First-principles data

transition-state theory on optB88-vdW//r2SCAN+rVV10 (no better than guessing on published processes) run on bare tungsten(110) versus amorphous TiO2, OH coverage 4.1 nm⁻², initial uptake of tetrakis(dimethylamido)hafnium with no inhibitor, precursor at 10 Pa (remark: r2SCAN+rVV10 missed its lab check on sticking probabilities; first steps on ideal surfaces, not a film's selectivity; one patch of a glass that a learned potential made; this approach missed its lab check on selectivity; uptake on W(110) may be too high) finished: log10(R_W(110)/R_TiO2) for uptake at 150 °C = 0.0, log10(R_W(110)/R_TiO2) for uptake at 250 °C = 0.0, log10(R_W(110)/R_TiO2) for uptake at 350 °C = 0.0